[r2SCAN+D3(BJ)] α-carbon tetrafluoride in C2/c, at p = 4 GPa: lowest zone-center optical phonon frequency (negative if imaginary) = 73.88 cm-1
[LDA] monoclinic MgCdHgZnTe4 in Pm: theoretical Eg = 0.50 eV
[SCAN] hexagonal SrMgAl4 in P6/mmm, -2% strain applied along the [11-20] axis: theoretical Eg = 0.00 eV
[PBEsol] VPd3 in Pm-3m, +1.6% biaxial strain in the (111) plane (remark: not the ground state): DOS near EF (about ±0.2 eV) = 1.173 states/eV per atom, avg. Fermi velocity vF = 2.168 10⁵ m/s, spin polarisation in the vicinity of the Fermi level = 89.16 %, max. atomic spin moment ms = 1.348 μB, average of the two in-plane principal stresses (tension taken as positive) = 6.107 GPa
[r2SCAN] cubic W6PtAl in Pm-3, keeping the Nb6PtAl lattice: electron-phonon coupling parameter = 0.380, electron mean free path (EMFP) at 300 K = 4.164 nm
[r2SCAN] orthorhombic SrCaCdAsSb in Cmc21, -1% strain applied along the [100] axis (remark: without LO-TO splitting): highest-frequency Γ mode without LO–TO splitting = 217 cm-1
[HSE06] tetragonal Pd2AgCu3 in P4/mmm: mean atomic volume = 13.9 Å³/atom
[HSE06] cubic MgRuPdIn in F-43m: DOS near EF (about ±0.2 eV) = 0.310 states/eV per atom, avg. Fermi velocity vF = 7.622 10⁵ m/s
[HSE06] Sr2Ru4Si3Ge in Amm2, at 5 GPa: DOS near EF (about ±0.2 eV) = 0.156 states/eV per atom
[r2SCAN] rhombohedral ZnIn2HfO6 in R3, keeping the ZnIn2GeO6 lattice: lowest zone-center optical phonon frequency (negative if imaginary) = 130.4 cm-1, one-third of the trace of the high-frequency dielectric tensor = 4.272, static refractive index n(0) averaged over directions = 2.067, double refraction (ne − no) = -0.077
[HSEsol] tetragonal BaAuIn2Si in I4mm: DOS near EF (about ±0.2 eV) = 0.252 states/eV per atom
[r2SCAN] rhombohedral Ag3TaSSe3 in R3m: lowest zone-center optical phonon frequency (negative if imaginary) = 35.85 cm-1, one-third of the trace of the high-frequency dielectric tensor = 4.854, static refractive index n(0) averaged over directions = 2.203, double refraction (ne − no) = 0.026